Computed values

LiIn2S3Cl in P4332 by HSE06 => calculated least direct gap 3.25 eV, calculated band gap with spin-orbit coupling 3.15 eV
Hf3Ta3C5 in Cm by r2SCAN => calculated band gap 0.00 eV
IrOsSbTeS2 in P21, ISPIN = 1 by r²SCAN+rVV10 => energy of formation -0.40 eV/atom
ZnCr2O4 in Fd-3m by r2SCAN => energy of formation -2.28 eV/atom; vs expt.: formation enthalpy = -1548.1 kJ/mol (298 K)
ZnZrO3 in R3c by r2SCAN => electronic permittivity by r2SCAN 4.58
Nb3MoCo2Ni2Si4 in Pm by r2SCAN => net moment 0.00 μB/atom
Rb17Sc3In16Hf2O40 in Pm by r2SCAN => bulk modulus 90 GPa
rock-salt ScN in Fm-3m, neutral N vacancy by r2SCAN => change of the net moment by a vacancy 0.00 μB
RbHf2Ti2N5 in R-3m by r2SCAN => bulk modulus 182 GPa
Bi4Ti9O18 in P-1 by r2SCAN => energy above competing phases 83 meV/atom, states at Fermi level 0.20 per eV per atom
Be2GaPN4 in Pc by HSE06 with spin-orbit coupling where it matters, at 300 K => density-of-states mass of the electrons in HSE06 1.37 mₑ
Sr16Bi7PdPtSc7O48 in P-1 by r²SCANh => energy of formation -2.54 eV/atom
Ba2Si2P in Fmmm by r²SCAN+rVV10 => volume 30.1 Å³/atom
Zr2Cu3 in I4/mmm by r2SCAN (remark: the magnetic order is undecided) => net moment 0.00 μB/atom
Hf3ZnC2Bi in P2/m by r2SCAN => calculated band gap 0.00 eV
La3NiAlO7 in P63 by r2SCAN => shear modulus 55 GPa, Young's modulus 143 GPa
Tl2Ti5O11 in C2/m by r²SCAN+U+rVV10 => energy of formation -2.88 eV/atom
PdMo2O8 in Pnnm, element: Li by HSE06 => mean binding energy of Li in the voids 4.36 eV, mean voltage on filling with Li 4.36 V, swelling on filling with Li 31.9 %, calculated band gap once filled with Li 3.60 eV
Zr2N in I41/amd by r²SCAN+rVV10 => density 6.67 g/cm³, energy above competing phases 8 meV/atom, cohesive energy 7.01 eV/atom, states at Fermi level 0.42 per eV per atom
IrPdSi in F-43m by r2SCAN => net moment 0.00 μB/atom
Co3B(001) in Pnma by r2SCAN => surface energy 2.65 J/m2
HfTi2Fe6Si3 in Immm by r²SCAN+rVV10 => net moment 0.00 μB/atom
Sc11Nb3O24 in P1 by r2SCAN => volume 11.4 Å³/atom
LiMg2Cd2AlTe6 in C2 by HSE06+D3 => volume 31.1 Å³/atom
AlV2O4 in Fd-3m by r2SCAN => bulk modulus 216 GPa
AlSeI in Pnma by r²SCAN+rVV10 => shear modulus 13 GPa, Young's modulus 31 GPa
Er2NiRhAs2(10-13) in P-6m2, ISPIN = 1 by r²SCAN+rVV10 => surface energy 1.56 J/m2
Zr3AsN3 in P-31m by r2SCAN => energy of formation -1.55 eV/atom
ZrTi2N in Cmmm by r2SCAN => net moment 0.00 μB/atom
NbTc2Si in P42/n by PBEsol => shear modulus 97 GPa, Young's modulus 258 GPa
InAlP2 in Pna21 by r²SCAN+rVV10 => bulk modulus 81 GPa
NaLi5Zn6V5SbO24 in P1 by PBEsol => volume 13.4 Å³/atom